| formula | symmetry | case | theory | atomic volume [Å3/atom] |
|---|---|---|---|---|
| Sn2Ge2SSe3 | Pm, no. 6 | -2% equibiaxial strain in (001) | rev-vdW-DF2 | 24 |